First-principles data

crystal; space group; method; density [g/cm³]; mean distance to the nearest neighbour [Å]; lattice constant a [Å]; lattice constant c [Å]; mean distance from the Cr site to its 6 nearest neighbours [Å]
TiNbCrN₃; P3m1; PBEsol; 6.898; 2.087; 3.005; 7.228; 2.056